| Compound | System | Functional | Remark | Result |
|---|---|---|---|---|
| aqueous-phase peracetic acid oxidation of the Si-Ge bond in a SiF3-GeH3 cluster representing SiGe | microsolvated by 3 additional H2O, c(etchant) = 1 mol/L, oxidation in multiple steps | ωB97M-V/C-PCM//B3LYP-D4 | this method missed its lab check; the change with temperature is unreliable; ωB97M-V's barriers for Ge and SiGe are far above those from measured etch rates | log10(k_Eyring/s⁻¹) per bond at 80 °C with 1 mol/L etchant 2.2 |
| C49-titanium disilicide | axes a < c < b | r²SCAN + Boltzmann transport with electron-phonon scattering | this method missed its lab check on Hall coefficients for a constant mean free path; so anisotropic that a polycrystal's value can lie far from the mean | ordinary low-field Hall coefficient RH for B ∥ a at 295 K (negative for electrons) -14.7 ×10⁻¹⁰ m³/C; ordinary Hall effect (OHE) coefficient in a weak b-axis magnetic field at 295 K (negative for electrons) -0.601 ×10⁻¹⁰ m³/C; low-field ordinary RH (295 K, H ∥ c) -5.24 ×10⁻¹⁰ m³/C; direction-averaged initial slope dρ_H/dB of the ordinary Hall resistivity at 295 K (negative if electron-like) -6.86 ×10⁻¹⁰ m³/C; phonon-limited μH at 295 K (from directional averages) 40 cm² V⁻¹ s⁻¹ |
| amorphous carbon hydrogenated to 36 at.% H (model composition C96H54) | one CH4 molecule, at the diffusion bottleneck of one model cell, within a ring of 17 carbon atoms, centred 1.57 Å from the nearest atom of the undistorted glass, with a closest contact of 1.51 Å between H and H | rev-vdW-DF2 on r²SCAN+rVV10 geometries | not checked against measurements; the glass is a bond-switching model; a lower path may be missing | percolation barrier for permeation through the glass, measured from the free gas 2.91 eV; bottleneck energy of the easiest diffusion path through the glass, relative to the most stable site 2.80 eV |
| Mg_In + H near the interface of amorphous HfO2 on amorphous In3GaZn2O8 | a-In3GaZn2O8 side of interface 1, d = 3.2 Å | HISS | one site in one model; the same calculation in HSE06 missed its lab check | ε(+2/0) − E_VBM, a-In3GaZn2O8 1.28 eV |
| dissociative electron capture by Cu(N2) in the gas phase to form Cu⁻ and N2 | - | PBE0-D3(BJ)//ωB97X-D3(BJ) | not checked against measurements | 0 K thermochemical limit for the reaction -1.07 eV |
| Ca-doped tetragonal (P42/nmc) HfO2 with Ca on 6.25% of cation sites and compensating vacancies on 3.12% of O sites | Hf30Ca2O62 SQS supercell, one configuration, matched to the polar phase's (001) plane at 0% biaxial strain, own lowest-energy orientation | r²SCAN+rVV10 | not checked against measurements; the tetragonal cell is distorted, and is tetragonal only on average | mean optical dielectric constant 4.62 |
| gas-phase reaction SnH3(tBu) → SnH2 + isobutane | - | r²SCAN-D4//PBE0-D3(BJ) | not checked against measurements; the program warned about an electronic state | one-step enthalpic barrier at 298 K 193.0 kJ/mol |
| α-aluminum(III) oxide | (Ge(Al) + Vac(O)) complex, energetically preferred configuration in each charge state | DD-r²SCAN | not checked against measurements | lowest principal value of the defect elastic dipole, q = +1, Fermi energy at the valence-band maximum (expansion positive) -5.2 eV; intermediate principal value of the elastic dipole tensor (positive = expansive) for charge state +1, Fermi level at the VBM 2.3 eV; highest principal component of the elastic dipole tensor, P_max (charge state +1, Fermi level at the valence band maximum, positive for expansion of the host) 7.1 eV |